Simulation summary

Task: estimate the r²SCAN+rVV10 result for a Si dangling bond (backed by three Si, a centre of the Pb family) near the interface of SiO2 on Si0.75Ge0.25(110) strained to the silicon lattice (0.9 Å into the Si0.75Ge0.25 from interface 1, total charge 0, reaction: Si• + HCl → Si-Cl + H) (remark: one path at one site in one model; not checked against measurements).
Answer: reaction energy from separated reactants to separated products 0.50 eV